DFT results

Compound, Symmetry, System, Theory, Remark, Result
rock salt InAs, -, -0.8% (111) biaxial strain, DFT (r2SCAN), -, lowest ω_opt(Γ) (< 0 if imaginary) 117.5 cm⁻¹
B1 ZrN, -, +3% [001] uniaxial strain, PW91, -, DOS at EF 0.348 states/eV per atom; Fermi-surface average of vF 9.758 10⁵ m/s; strain-induced change in total energy 14.98 meV atom⁻¹; axial stress under uniaxial loading (tensile positive) 12.38 GPa
MnFePd6, "Fm-3m, no. 225", -, DFT (PBEsol), -, formation enthalpy -0.14 eV per atom
AsAl3N4, "P-43m, no. 215", -, DFT (LDA), -, DOS within ~0.2 eV of EF 0.245 states/eV per atom
YTaO4, "P-4m2, no. 115", at 6 gigapascals, DFT (PBEsol), -, relative volume change -2.959 %
HgMgSeTe, "R3m, no. 160", -, RPBE, -, C44 9.56 GPa; VRH Poisson's ratio 0.350; polycrystalline longitudinal elastic wave velocity vl 3.122 km/s; S-wave velocity of the polycrystalline material 1.501 km/s; elastic Debye temperature θD 155.3 K
Cu3Al2S6, "R3, no. 146", -, SevenNet-l3i5 (machine-learned potential), -, C44 15.15 GPa; VRH Poisson's ratio 0.330; polycrystalline longitudinal elastic wave velocity vl 4.551 km/s; S-wave velocity of the polycrystalline material 2.294 km/s; elastic Debye temperature θD 283.7 K
SnSSe, -, "2D slab, keeping the WSSe lattice", DFT (LDA), -, mean nearest-neighbor separation 2.614 Å; out-of-plane distance between the outermost atoms 3.846 Å; average nearest-neighbor distance at the 6-coordinate Sn site 2.668 Å
HfTiVN3, "P3m1, no. 156", -, DFT (PBE), doubtful, formation enthalpy -1.40 eV per atom
PtNiSi2, "Pmn2_1, no. 31", -1% [010] uniaxial strain, DFT (PBEsol), -, a 3.497 Å; b lattice parameter 5.306 Å; c lattice constant 5.782 Å; density ρ 9.595 g/cc; mean nearest-neighbor separation 2.344 Å; minimum first-shell distance around Pt 2.339 Å
Na2PbO2, P212121, -, DFT (PBEsol), -, bulk modulus B 29 GPa
InGaAlN3, "Cc, no. 9", -, PET-OMAD-S (machine-learned potential), -, formation enthalpy -0.70 eV per atom